First-principles data

1. NiIrSn2 in Pnnm: r2SCAN density of states at the Fermi level with spin-orbit coupling 0.42 per eV per atom
2. CaIn6Bi in Cmmm: r2SCAN density of states at the Fermi level with spin-orbit coupling 0.50 per eV per atom
3. Fe2Ni5Pt5 in C2/m: r2SCAN density of states at the Fermi level with spin-orbit coupling 0.75 per eV per atom, SOC-corrected cohesive energy 4.99 eV atom⁻¹
4. Mg6RuTe2 in P-62m: r2SCAN density of states at the Fermi level with spin-orbit coupling 0.20 per eV per atom
5. TlSnGe2Br8 in P-1: r2SCAN+rVV10 density of states at the Fermi level with spin-orbit coupling 0.19 per eV per atom
6. ZrAuIn in P6_3mc: r2SCAN density of states at the Fermi level with spin-orbit coupling 0.27 per eV per atom
7. Ni4IrPt4 in I4/mmm: r2SCAN density of states at the Fermi level with spin-orbit coupling 0.96 per eV per atom, SOC-corrected cohesive energy 5.08 eV atom⁻¹
8. Hg12SnF7 in P1: r2SCAN+rVV10 density of states at the Fermi level with spin-orbit coupling 0.10 per eV per atom
9. Mg2PtGe2 in C2/m: r2SCAN density of states at the Fermi level with spin-orbit coupling 0.28 per eV per atom
10. SrSbAs in Cm: r2SCAN+rVV10 density of states at the Fermi level with spin-orbit coupling 0.16 per eV per atom
11. PaCr2B6 in Immm: r2SCAN density of states at the Fermi level with spin-orbit coupling 0.43 per eV per atom
12. Zr2TiPtN in P4/mmm: r2SCAN density of states at the Fermi level with spin-orbit coupling 0.54 per eV per atom, SOC-corrected cohesive energy 6.42 eV atom⁻¹
13. Ni4Rh2Pt3 in C2/m: r2SCAN density of states at the Fermi level with spin-orbit coupling 0.97 per eV per atom, SOC-corrected cohesive energy 4.97 eV atom⁻¹
14. LaMg2SnGe in I4mm: r2SCAN density of states at the Fermi level with spin-orbit coupling 0.48 per eV per atom
15. HfPdPtCu in I-4m2: r2SCAN density of states at the Fermi level with spin-orbit coupling 0.35 per eV per atom
16. La5Cu4AuAl15 in I4mm: r2SCAN density of states at the Fermi level with spin-orbit coupling 0.26 per eV per atom
17. NbV3W in C2/m: r2SCAN density of states at the Fermi level with spin-orbit coupling 1.21 per eV per atom, SOC-corrected cohesive energy 5.56 eV atom⁻¹
18. Mg3Pd6Pt in P2_1/m: r2SCAN density of states at the Fermi level with spin-orbit coupling 0.51 per eV per atom
19. LaRuPtGa2 in P4/nmm: r2SCAN density of states at the Fermi level with spin-orbit coupling 0.63 per eV per atom
20. Sb16S3 in R-3m: r2SCAN+rVV10 density of states at the Fermi level with spin-orbit coupling 0.11 per eV per atom
21. ZnInSn in P-1: r2SCAN density of states at the Fermi level with spin-orbit coupling 0.36 per eV per atom
22. Pd3Cu2Au3 in Pmmm: r2SCAN density of states at the Fermi level with spin-orbit coupling 0.37 per eV per atom
23. MgCuAu2 in P4/mmm: r2SCAN density of states at the Fermi level with spin-orbit coupling 0.28 per eV per atom
24. TaV2C2 in R-3m: r2SCAN density of states at the Fermi level with spin-orbit coupling 0.48 per eV per atom, SOC-corrected cohesive energy 6.99 eV atom⁻¹
25. Sr2Ag3Sn in Cm: r2SCAN density of states at the Fermi level with spin-orbit coupling 0.44 per eV per atom
26. Ca3Pt7Zn2 in R-3m: r2SCAN density of states at the Fermi level with spin-orbit coupling 0.55 per eV per atom, SOC-corrected cohesive energy 4.65 eV atom⁻¹
27. MgZn2-type ErRe2: r2SCAN density of states at the Fermi level with spin-orbit coupling 0.70 per eV per atom
28. Y10In3Sn3 in P-62m: r2SCAN density of states at the Fermi level with spin-orbit coupling 0.42 per eV per atom
29. TaIrCu4 in F-43m: r2SCAN density of states at the Fermi level with spin-orbit coupling 0.16 per eV per atom, SOC-corrected cohesive energy 5.09 eV atom⁻¹
30. Sr2Ag3InSb4 in P-4m2: r2SCAN+rVV10 density of states at the Fermi level with spin-orbit coupling 0.20 per eV per atom
31. Zr2Ni2Sn in P4/mbm: r2SCAN density of states at the Fermi level with spin-orbit coupling 0.46 per eV per atom
32. PtAg6Au5 in C2/m: r2SCAN density of states at the Fermi level with spin-orbit coupling 0.27 per eV per atom